[r2SCAN meta-GGA] Sc2Hf2ZrSi3 [Cmcm], (201) surface: surface formation energy = 1.99 J/m^2
[r2SCAN+rVV10] Zn₃AsTe₂ [Pbca], (100) facet: surface formation energy = 0.41 J/m^2
[r2SCAN meta-GGA] CaGaAlO₄ [Imma], (001) facet: surface formation energy = 0.73 J/m^2
[r2SCAN meta-GGA] LaCuOTe [P4/nmm], (102) surface: surface formation energy = 0.48 J/m^2
[r2SCAN meta-GGA] YCo3GeB [P6/mmm], (10-10) surface: surface formation energy = 2.25 J/m^2
[r2SCAN meta-GGA] mohite (Cu₂SnS₃), (001) facet: surface formation energy = 0.33 J/m^2
[r2SCAN meta-GGA] MgPtMoO₆ [P312], (0001) facet: surface formation energy = 0.64 J/m^2
[r2SCAN+rVV10] ScRuCuTe [F4̄3m], (100) facet: surface formation energy = 0.74 J/m^2
[r2SCAN meta-GGA] Rb₃Nd₃SeS₅ [P6₃], (213̄0) facet: surface formation energy = 0.58 J/m^2
[r2SCAN meta-GGA] Ni₆V₂O₉ [C2/m], (103̄) facet: surface formation energy = 1.11 J/m^2
[r2SCAN meta-GGA] MgSn(BO3)2 [R-3], (10-14) surface: surface formation energy = 1.06 J/m^2
[r2SCAN+rVV10] Cs₂AuF [Pnma], (210) facet: surface formation energy = 0.24 J/m^2
[r2SCAN meta-GGA] Cs24Sn7Sb2Te23 [P1], (1-10) surface (remark: may be polar): surface formation energy = 0.20 J/m^2
[r2SCAN meta-GGA] ScCuSb [P6̄m2], (101̄4) facet (remark: perhaps lowered by a distortion): surface formation energy = 1.09 J/m^2
[r2SCAN meta-GGA] In₃AsSe₃ [Cm], (001) facet (remark: may be polar): surface formation energy = 0.51 J/m^2
[r2SCAN meta-GGA] MnPdHg [I4mm], (103) facet: surface formation energy = 1.19 J/m^2
[r2SCAN meta-GGA] CuScTi₂N₄ [P3̄m1], (011̄2) facet: surface formation energy = 1.30 J/m^2
[r2SCAN+rVV10] Zn₂TiSnN₄ [Pmn2₁], (010) facet: surface formation energy = 1.21 J/m^2
[r2SCAN meta-GGA] Zr₂CoRu [Fm3̄m], (211) facet: surface formation energy = 2.21 J/m^2
[r2SCAN meta-GGA] RhSiP [Pmn21], (001) surface: surface formation energy = 1.51 J/m^2
[r2SCAN meta-GGA] NbW2B [Cmcm], (111) surface: surface formation energy = 3.37 J/m^2
[r2SCAN meta-GGA] Sc₂PtGe₆ [Cmmm], (131) facet: surface formation energy = 1.06 J/m^2
[r2SCAN meta-GGA] V2TeO7 [P212121], (100) surface: surface formation energy = 0.25 J/m^2
[r2SCAN meta-GGA] BeZn5P4 [Pmmn], (101) surface: surface formation energy = 0.40 J/m^2
[r2SCAN meta-GGA] Zr₅Pb₃O [P6₃/mcm], (101̄2) facet: surface formation energy = 1.18 J/m^2
[r2SCAN+rVV10] MgZr₄Pt₄Au₂Pb₄Sn [I4̄], (112) facet (remark: may be polar): surface formation energy = 1.52 J/m^2
[r2SCAN meta-GGA] Ca7Nb2O12 [P2/c], (100) surface (remark: may be polar): surface formation energy = 1.70 J/m^2
[r2SCAN meta-GGA] Mg₃BeGa₅ [P321], (101̄2) facet: surface formation energy = 0.97 J/m^2
[r2SCAN+rVV10] KBaHgSeSF [Pmmn], (103) facet: surface formation energy = 0.29 J/m^2
[r2SCAN meta-GGA] LiGdSi₂N₄ [Pc], (011) facet: surface formation energy = 1.58 J/m^2
[r2SCAN meta-GGA] Sr₃Cu₂Ge₃ [Cmcm], (041) facet: surface formation energy = 0.82 J/m^2
[DFT (PBEsol)] Ti₂Al₃ [C2/m], (201) facet: surface formation energy = 1.66 J/m^2